{"compound": "ordered Al0.5Ga0.5P", "space_group": "P-4m2, #115", "method": "revPBE", "remark": "doubtful: it includes the strain energy of another functional's geometry", "excess enthalpy over a mechanical mixture of F-43m AlP and F-43m GaP [meV/atom]": 2.869}